| Formula | Symmetry | Theory | Result |
|---|---|---|---|
| Ba$_{5}$SeS$_{4}$ | Immm | r2SCAN+rVV10 | mean phonon frequency (Ba) 89 cm-1; mean phonon frequency (Se) 116 cm-1; mean phonon frequency (S) 174 cm-1 |
| Sc4Rh7Ge6 | Im-3m | DFT (r2SCAN) | mean phonon frequency (Sc) 177 cm-1; mean phonon frequency (Rh) 168 cm-1; mean phonon frequency (Ge) 191 cm-1 |
| HfZr2S6 | C2/m | r2SCAN+rVV10 | mean phonon frequency (Hf) 110 cm-1; mean phonon frequency (Zr) 156 cm-1; mean phonon frequency (S) 256 cm-1 |
| Sr$_{4}$P$_{2}$O | Cmce | r2SCAN+rVV10 | mean phonon frequency (Sr) 114 cm-1; mean phonon frequency (P) 188 cm-1; mean phonon frequency (O) 324 cm-1 |
| BiNiLa | F$\bar{4}$3m | DFT (r2SCAN) | mean phonon frequency (La) 118 cm-1; mean phonon frequency (Ni) 102 cm-1; mean phonon frequency (Bi) 89 cm-1 |
| SrTlF$_{5}$ | C2/c | DFT (r2SCAN) | mean phonon frequency (Tl) 125 cm-1; mean phonon frequency (Sr) 131 cm-1; mean phonon frequency (F) 267 cm-1 |
| Ag2PO4 | I4/mmm | DFT (r2SCAN) | mean phonon frequency (Ag) 104 cm-1; mean phonon frequency (P) 585 cm-1; mean phonon frequency (O) 456 cm-1 |
| AlMn$_{2}$Ag$_{2}$S$_{6}$ | C2/m | DFT (r2SCAN) | mean phonon frequency 196 cm-1; Debye temperature of the mean phonon frequency 375 K; widest phonon gap 0 cm-1; zero point energy 36.4 meV/atom; isochoric specific heat at 298 K 0.461 J/(g K) |